DFT results

| Formula | System | Functional | Remark | Ea (from the adsorbed state) [eV] | ΔE‡ measured from the separated reactants [eV] | Reverse activation energy relative to the adsorbed products [eV] |
|---|---|---|---|---|---|---|
| (0001) face of beta-Si₃N₄ carrying 6.0 OH and 6.0 NH groups per square nanometer | etch step (*N)SiF3 + H2O(g) → *NH + SiF3(OH)(g) (H2O breaking the last Si-N back bond; once the site has reacted with 2 HF), cell area 1.50 nm² | RPBE//r2SCAN+rVV10 | r2SCAN+rVV10 missed its lab check on barriers; the surface is metastable, as it has a lower form | 1.61 | 1.46 | 2.41 |